Calculated properties

## CaP2 (space group P21/c)
DFT (r2SCAN) results
elastic constant C44: 29.9 GPa
elastic constant C55: 22.3 GPa
elastic constant C66: 32.1 GPa
elastic constant C15: 13.4 GPa
elastic constant C25: 7.3 GPa
elastic constant C35: 11.6 GPa

## SrGa (space group Cmcm)
DFT (r2SCAN) results
ε2^inter(0.5 eV): 16
ε2^inter(0.75 eV): 17
ε2^inter(1 eV): 17
ε2^inter(1.25 eV): 18
ε2^inter(1.5 eV): 19
ε2^inter(2 eV): 14

## InAc2TbO6 (space group P21/c)
DFT (r2SCAN) results
remark: 4f levels left out
E_above_hull: 3 meV atom⁻¹
crystallographic density Dx: 8.85 g/cm³
energy of formation including the spin-orbit interaction: -3.240 eV/atom

## SnUIn2Br8 (space group P-1)
r2SCAN+U results
5s orbital population per In atom (occupied states): 1.9
indium 5s band centre (filled states only, valence band top at zero): -2.28 eV
5p orbital population per In atom (occupied states): 0.8
6d orbital population per U atom (occupied states): 2.2
5f orbital population per U atom (occupied states): 2.8
uranium 5f band centre (filled states only, valence band top at zero): -1.30 eV

## inverse spinel copper(II) gallate (space group Imma)
r2SCAN shifted to the HSE06 gap results
refractive index na at 589 nm: 2.07
b-axis refractive index at 589 nm: 2.07
refractive index along the c axis at 589 nm: 1.98

## Zn2BaSi2O7 (space group Cmcm)
DFT (r2SCAN) results
valence-band separation Ev1 − Ev2: 0.13 eV

## InAg2Y2 (space group P4/mbm)
DFT (r2SCAN) results
width of the hyperbolic frequency range: 0.00 eV
⟨ε2^inter⟩ (800–2500 nm): 28

## PtNiBa6 (space group P-31c)
DFT (r2SCAN) results
N(EF) including spin-orbit coupling: 0.69 per eV per atom

## Ag6ClF7 (space group R3)
DFT (r2SCAN) results
valence-band separation Ev1 − Ev2: 0.00 eV

## Nb2Ti5O14 (space group Cmmm)
r2SCAN+U results
magnetization M: 0.05 μB/atom

## AgCuCa4N2 (space group Amm2)
DFT (r2SCAN) results
Bader volume averaged over Ca sites: 14.1 Å3
Bader volume averaged over Cu sites: 27.8 Å3
Bader volume averaged over Ag sites: 31.4 Å3
Bader volume averaged over N sites: 20.7 Å3

## NpCdRa2O6 (space group Fm-3m)
r2SCAN+U results
atomic volume: 16.4 Å³ per atom

## Mo3Fe2NaO12 (space group P-1)
r2SCAN+U results
TCW: -0.32 K

## Nb2RhTe6 (space group C2/m)
r2SCAN+rVV10 results
ρ × λ (worst axis): 73.2 ×10⁻¹⁶ Ω m²

## FrIF4 (space group I4/mcm)
DFT (r2SCAN) results
Bader volume averaged over Fr sites: 41.6 Å3
Bader volume averaged over I sites: 26.4 Å3
Bader volume averaged over F sites: 18.3 Å3

## Ba2ZrSe4 (space group I4/mmm)
r2SCAN+rVV10 results
electron density-of-states effective mass: 0.84 m_0
300 K effective density of conduction-band states NC: 1.9e+19 cm⁻³
energy separation between the two lowest conduction bands: 0.87 eV
mh*: 0.82 m_0
valence-band density-of-states effective mass: 1.9 m_0
NV (300 K): 6.4e+19 cm⁻³